crystal & space group & system & theory & remark & result \\
\hline
hafnon (hafnium silicate) & - & F–B defect pair ($\mathrm{F_{O}}$–$\mathrm{B_{Si}}$), charge 0, Cs symmetry, local vibrational mode: the 2nd highest of 3 & HSE06 at r²SCAN's lattice & its lab check passed, but had no case like this; may lie within the host's longitudinal optical band & harmonic vibrational frequency 1156 cm^-1 \\
an O vacancy near the interface of amorphous SiO2 on amorphous InGaZnO4 & - & 0.8 Å into the amorphous InGaZnO4 from interface 1, total charge 0, reaction: among the atoms of the O vacancy + H2, a step that breaks Ga-H, In-O, In-O, In-Si and O-H and forms Ga-H, In-O, In-O and Si-H & HISS & one path at one site in one model; not checked against measurements & ΔE = E$_{final}$ − E$_{initial}$ -0.34 eV \\
HCl on chlorinated monoclinic HfO$_2$($\bar{1}$11) with 2.3 singly coordinated (terminal) and 6.9 bridging Cl per nm² & - & molecular adsorbate, areal density 0.76 nm⁻² & r²SCAN+rVV10 & - & closest H···Cl hydrogen-bonding contact from adsorbate Cl-H to the acceptor Cl 2.26 Å; largest change in d(Cl–H) from the free to the adsorbed molecule 0.019 Å \\
a-Si$_3$N$_4$ with an areal density of 4.3 per nm² for NH$_2$ and 4.3 per nm² for NH & - & reaction Mo(CO)6 → Mo(CO)5* + CO at a full inhibitor layer of pivalic acid (bound by tBuCOOH + NH2* → C5H9O2* + NH3; 3.4 per nm²), 1.16 nm² supercell, gas pressure 10 Pa & transition-state theory on rev-vdW-DF2//r²SCAN+rVV10 & not checked against measurements; from a constrained structure, not a true saddle; its edge-sharing tetrahedra may be unusually reactive; one patch of a glass that a learned potential made; the final products' energy is unknown; the slab has a lower form; with estimated vibrations & log10(r$_{net}$ / s⁻¹) per site at 150 °C, competing reactions neglected -70.7; log10(r$_{net}$ / s⁻¹) per site at 250 °C, competing reactions neglected -57.3; log10(r$_{net}$ / s⁻¹) per site at 350 °C, competing reactions neglected -48.1 \\
IGZO & P2/m & F interstitial, Ga and Zn ordered in rows, charge 0, spin 1/2, about Cs symmetry, nucleus: O with 2 Ga at 1.81 to 2.00 Å, with the most spin & HSE06 hybrid DFT & - & ¹⁷O hyperfine coupling (A$_{xx}$ + A$_{yy}$ + A$_{zz}$)/3 -33.7 MHz; uniaxial hyperfine constant b of the oxygen-17 nucleus (A∥ = a + 2b) -92.6 MHz; nuclear quadrupole coupling constant of ¹⁷O -8.57 MHz; asymmetry parameter η 0.80; Voronoi spin population of the atom 0.566 electrons; N$_s$↑ − N$_s$↓ in the atom's PAW sphere 0.008 electrons \\
adsorbed TMA on the clean TiC (100) facet & - & molecular adsorbate, areal density 0.82 nm⁻² & rev-vdW-DF2 & the same calculation in r2SCAN+rVV10 missed its lab check; counts from the monomer, though the vapour can be largely dimers & ΔE$_{ads}$ (negative means binding) -1.68 eV \\
A-type lanthanum oxide & - & Mn at the La position, overall spin moment 4 μB when the defect charge is 0, 5 μB when it is -1 & DD-r²SCAN & one vibration describes it poorly; such values missed their lab check & dimensionless Huang–Rhys coupling constant S for the defect relaxing in charge state 0 from its charge -1 geometry 48; effective phonon frequency ħΩ for charge state 0 in the 0/-1 configuration coordinate diagram 36 meV; dimensionless Huang–Rhys coupling constant S for the defect relaxing in charge state -1 from its charge 0 geometry 94; effective phonon frequency ħΩ for charge state -1 in the 0/-1 configuration coordinate diagram 25 meV; PL FWHM (0 K, electron capture, initial charge 0) 0.48 eV \\
free-standing ZrO$_2$ slab (parent phase: tetragonal P42/nmc, orientation: (101), cation layers: 5) & - & orientation given for a 3.6 × 3.6 × 5.2 Å bulk cell, each surface carrying 4 adsorbed H$_2$O per 45 Å² & LDA on r²SCAN+rVV10 geometries & not checked against measurements & relative energy (references: bulk monoclinic P21/c and free H$_2$O, 0 K) -129.9 meV per cation; relative energy of the parent bulk polymorph, referenced to bulk monoclinic P21/c 54.7 meV per cation \\
Au_Ta in a-Ta$_{50}$C$_{25}$N$_{25}$ & - & sample mean, one value per site & PBEsol on r²SCAN geometries & not checked against measurements; a learned potential made the glass; some hops don't start from their lowest state; some hops differ from the host atom's; only 1 site gave a value; sites were chosen for an easy hop of the host's atom & vacancy-mechanism activation energy referenced to Ta self-diffusion, ΔE$_m$ − E$_b$ with E$_b$ positive for attraction -1.36 eV \\
sphalerite-type AlN with In occupying 16.7% of the cation sublattice & - & fully relaxed, single Al$_{40}$In$_8$N$_{48}$ SQS & DFT-LDA & not checked against measurements & ΔE relative to wurtzite -13.8 meV per formula unit \\
O-deficient, Sc-doped monoclinic HfO$_2$ (P21/c), 6.25% of cation sites holding Sc and 1.56% of O sites empty for charge neutrality & - & fully relaxed, single Hf$_{30}$Sc$_2$O$_{63}$ SQS & r2SCAN meta-GGA & not checked against measurements & mean optical dielectric constant 4.51 \\
pristine W(110) & - & C atom (in C6H5S; bonded to H and 2 C, and to W of the surface; C-C 1.44 Å, C-surface W 2.53 Å; one of 2 alike) of reacted PhSH (split into C6H5S (on W) and H (on W)), surface concentration Γ = 0.88 nm⁻² & r²SCAN+rVV10 & other products may be lower & C–H bond length 1.09 Å; height h above the top non-H atom of the adsorbate-free slab 2.2 Å \\
the reaction CH3C(C)C(CH)O* → CH3C(C)CO* + CH* on Ru(0001) & - & - & r²SCAN+rVV10//rev-vdW-DF2 & the same calculation in rev-vdW-DF2 missed its lab check & activation energy from the adsorbed reactant 0.46 eV \\
Nb(CH$_3$NCH$_2$)(N(CH$_3$)$_2$) on NbSi$_2$(10$\bar{1}$2), Si termination & - & - & r²SCAN+rVV10//rev-vdW-DF2 & the same calculation in rev-vdW-DF2 missed its lab check & formation energy w.r.t. Nb(s) + CH$_4$(g) + NH$_3$(g) + H$_2$(g) 2.00 eV \\
In-Ga-Zn oxide (amorphous, 2:1:1 metal atomic ratio) & - & Zn atom (bonded to 4 O at 1.92 to 2.13 Å), quenched, defect-free, sample ID 3 & HSE06 on r²SCAN geometries & such values missed their lab check; a learned potential made the glass & ⁶⁷Zn C_Q 21.1 MHz \\
a-SiO$_2$ slab with 4.1 surface OH per nm² & - & reaction OctPO3H2 → C8H18O3P* + H* (by O-H scission, opening one of the surface's Si-O bonds; OctPO3H2 = octylphosphonic acid), 2.90 nm² supercell, gas pressure 10 Pa & transition-state theory on optB88-vdW//r²SCAN+rVV10 & r2SCAN+rVV10 missed its lab check on sticking probabilities; a lower path may exist; one patch of a glass that a learned potential made; the product can fall back, so it assumes a further step that takes 1 s; the slab has a lower form & log10(r$_{net}$ / s⁻¹) per site at 150 °C, competing reactions neglected -0.5; log10(r$_{net}$ / s⁻¹) per site at 250 °C, competing reactions neglected -0.5; log10(r$_{net}$ / s⁻¹) per site at 350 °C, competing reactions neglected -1.9; log10(r$_{net}$ / s⁻¹) per site at 450 °C, competing reactions neglected -4.0 \\
gas-phase dissociative ionization e⁻ + SiCl(NHMe) → SiCl + NHMe⁺ (rearranged) + 2 e⁻ & - & - & r²SCAN-D4//ωB97X-D3(BJ) & not checked against measurements & thermochemical threshold at 0 K 10.27 eV \\
amorphous Ga-Zn oxide (Ga:Zn = 1:1) & - & O atom (neighbours Ga at 1.89 Å (which has 4 O), Ga at 1.90 Å (5 O), Ga at 1.99 Å (4 O); 3.97 Å from the defect) at an O vacancy holding one H (charge +1; as H on metal; the missing O was bonded to 2 Ga and 1 Zn; nearest metals Zn at 1.9 Å, Ga at 2.1 Å, Ga at 2.2 Å, Ga at 3.2 Å and Zn at 3.2 Å) & r2SCAN meta-GGA & such values missed their lab check; a learned potential made the glass & NQCC C_Q for ¹⁷O 4.67 MHz; electric field gradient asymmetry parameter 0.40 \\
surface reaction Mo(HF)(NH)F(ads) → Mo(NH)F(ads) + HF(ads) on Mo/N-terminated β-Mo$_2$N(001) & - & - & rev-vdW-DF2 & this method missed its lab check & activation energy from the adsorbed reactant 0.27 eV \\
the gas-phase reaction TaF4(NEt2) → TaF3(NEt2) + F & - & - & ωB97M-V//PBE0-D3(BJ) & - & bond dissociation energy at 298 K (as an enthalpy) 581.4 kJ/mol; free energy change ΔG for the reaction at 298 K, 1 bar 537 kJ/mol; free energy change ΔG for the reaction at 500 K, 1 bar 507 kJ/mol; free energy change ΔG for the reaction at 700 K, 1 bar 476 kJ/mol \\
cyclo[CCCHCHCH](a) → CCHCHCHC(a) step on a NiAl(110) slab with mixed Al–Ni termination & - & - & r²SCAN+rVV10//rev-vdW-DF2 & not checked against measurements & reaction energy with each species adsorbed separately -0.18 eV \\
gas-phase dissociative ionization e⁻ + SiMe2 → SiMe + CH3⁺ + 2 e⁻ & - & - & PBE0-D3(BJ)//ωB97X-D3(BJ) & not checked against measurements & thermochemical threshold at 0 K 13.05 eV \\
silicon & - & Si–Sn defect pair ($\mathrm{Si_{i}}$–$\mathrm{Sn_{Si}}$), charge +1, spin 1/2, about Cs symmetry, nucleus: Si with 6 Si at 2.43 to 2.77 Å and 1 Sn at 2.68 Å, part of the defect and with the most spin & HSE06 hybrid DFT & this charge is never the stable one; the isotropic part lacks core polarization & eigenvalue of A(²⁹Si) closest to zero -45.2 MHz; ²⁹Si A-tensor principal component of second-largest magnitude -45.3 MHz; ²⁹Si A-tensor eigenvalue of greatest magnitude -132 MHz \\
the gas-phase dissociative ionization e⁻ + GaCpMe → GaMe + Cp⁺ + 2 e⁻ & - & - & CCSD(T)//ωB97X-D3(BJ) & not checked against measurements & thermochemical threshold at 0 K 9.63 eV \\
corundum (alumina) & - & Os at the Al position, overall spin moment 2 μB when the defect charge is +3, 3 μB when it is +2 & r2SCAN meta-GGA & one charge would lose its carrier to a band; this method missed its lab check & (+2/+3) CTL above the VBM -0.29 eV; (+2/+3) CTL below the CBM 7.44 eV \\
Al on Hf's site in a stack of orthorhombic Hf0.5Zr0.5O2 between TiN(111) electrodes with 5.6 more O per nm² & - & 7.8 Å from the electrode's outer plane at interface 1, in the orthorhombic Hf0.5Zr0.5O2, at a site bonded to 7 O, 6.3×10¹³ per cm² & HSE06 hybrid DFT & one site in one model; run without spin; a hybrid's energy for a metal is a doubtful reference; not checked against measurements & ΔE$_f$ at the electrode E$_F$, fcc Al and hcp Hf as chemical-potential references 1.11 eV \\
the gas-phase dissociation Mo(C6H6)2 → Mo(C6H6) + C6H6 & - & - & ωB97M-V//ωB97X-D3(BJ) & not checked against measurements & BDE at 0 K 3.33 eV \\
reaction HfF$_3$(OH)(g) → HfF$_2$(OH)(g) + F(g) & - & - & PBE0-D3(BJ)//ωB97X-D3(BJ) & not checked against measurements & BDE at 0 K 6.77 eV \\
electron-attachment-induced cleavage of vapor-phase CFBr$_2$ into neutral CBr$_2$ and the atomic fluorine anion & - & - & ωB97M-V//ωB97X-D3(BJ) & not checked against measurements & thermochemical threshold at 0 K 0.91 eV \\
one O2 molecule on free-standing monolayer h-BN with a six-atom hole (one ring) whose 6 rim atoms each carry one H & - & - & r²SCAN+rVV10 & r2SCAN+rVV10 missed its lab check on the few such cases measured; the molecule can also react with the sheet & relative energy of the membrane-crossing TS (free gas + sheet = 0) 1.03 eV; E$_{ad}$ at the equilibrium physisorption distance (negative means bound) -0.124 eV; translocation barrier measured from the physisorption minimum 1.15 eV \\
a-In-Zn-O (cation ratio In:Zn = 2:1) & - & O atom (neighbours Zn at 2.05 Å (which has 4 O), In at 2.10 Å (5 O), In at 2.30 Å (6 O), In at 2.35 Å (6 O); 3.59 Å from the defect) at interstitial H (charge -1; as H on metal; nearest metals Zn at 1.6 Å, Zn at 1.7 Å, In at 3.0 Å, Zn at 3.3 Å and In at 3.4 Å) & HSE06 ΔSCF on r²SCAN geometries & not checked against measurements; a learned potential made the glass; usually not the lowest form at this charge; without the cell's charged background, about 0.2 eV higher per unit of positive charge & O 1s core-level binding energy shift relative to the O average in the defect-free film 0.08 eV \\
B2Ni3Zn & C2/m & r2SCAN-relaxed structure, b < c < a & LAK + Boltzmann transport with a constant mean free path & the same calculation in r2SCAN missed its lab check & ordinary Hall effect (OHE) coefficient averaged over orientations at 295 K (weak field, negative for electrons) 0.261 ×10⁻¹⁰ m³/C \\